DFT-r2SCAN gives LiSrPO4 [P31c] a volume of 13 Å³/atom.
DFT-r2SCAN predicts that YCoC [P4_2/mmc] has a volume of 15 Å³/atom.
DFT-r2SCAN predicts that Sc6Fe17Ga6Sb [Fm-3m] has a volume of 15 Å³/atom.
DFT-r2SCAN predicts that Zn2Al2SbAsTe2 [P21] has a volume of 27 Å³/atom.
DFT-r2SCAN gives ScGa3O6 [R3] a volume of 10 Å³/atom.
DFT-r2SCAN predicts that NaDyF4 [P3] has a volume of 12 Å³/atom.
DFT-r2SCAN predicts that BaC18H [P-6] has a volume of 10 Å³/atom.
DFT-r2SCAN gives AuPO4 [C2/c] a volume of 14 Å³/atom.